{"compound": "LiPbF3", "space_group": "Imma", "method": "DFT (PBE)", "total magnetic moment per atom [μ_B/atom]": 0.0}
{"compound": "Ba₂MoO₄", "space_group": "Immm, no. 71", "method": "r2SCAN+U", "enthalpy of formation [eV per atom]": -2.7}